Simulation summary

Formula; Symmetry; Case; Theory; Remark; Mean rate of pure mass-difference scattering of phonons by defects at 1.5 THz [ns⁻¹]
zinc indium gallium oxide ZnInGaO4; R3m; aluminum on the zinc site, ordered model, charge +1, no free-carrier scattering, 1e20 defects/cm³; HSE06 (partly with r2SCAN force constants) + T-matrix and Boltzmann transport; "the same calculation in r2SCAN missed its lab check on dopants that give free carriers; the real, disordered material conducts heat much less well"; 0.15